Calculated properties

Calculations on an O atom (bonded to 1 Ga and 2 Zn; 2.74 Å from the defect) at an O vacancy (charge 0; the missing O was bonded to 1 Ga and 2 Zn; nearest metals Ga at 1.5 Å, Zn at 1.6 Å, Zn at 1.8 Å, Zn at 2.9 Å and Zn at 3.8 Å) in amorphous GaZnO_x (Ga/Zn = 1/1) with r2SCAN (remark: not checked against measurements; a learned potential made the glass; with the core hole its sign may differ) yield an initial-state O 1s binding energy relative to the average for oxygen in the defect-free film of -0.21 eV and an initial-state ΔBE(O 1s) vs. the same atom without the defect of 0.19 eV.

With r2SCAN, we obtain for an O atom (bonded to 3 Ga; 3.38 Å from the defect) at an O vacancy holding one H (charge -1; as H on metal; the missing O was bonded to 1 In and 2 Ga; nearest metals In at 1.8 Å, Ga at 1.8 Å, Ga at 2.4 Å, Ga at 3.2 Å and Ga at 3.3 Å) in In-Ga-Zn oxide (amorphous, 1:4:1 metal atomic ratio) (remark: not checked against measurements; a learned potential made the glass; metals trap two of the electrons, and in HSE06 such forms are almost never as stable as charge +1; without the cell's charged background, about 0.2 eV higher per unit of positive charge; with the core hole its sign may differ) an initial-state O 1s binding energy relative to the average for oxygen in the defect-free film of -0.38 eV and an initial-state ΔBE(O 1s) vs. the same atom without the defect of 0.03 eV.